Calculated properties

Ta(HF)NF2 on N-terminated ε-TaN(10-11); rev-vdW-DF2 (remark: some starts fell apart, so it may be short-lived); adsorbate Ta–N bond length 1.97 Å